Simulation summary

[hybrid DFT (HSE06)] rhombohedral Ti₅Si (titanium silicide) (R32, No. 155), (10-10) facet, 7.2 Å thick film: work function = 3.3 eV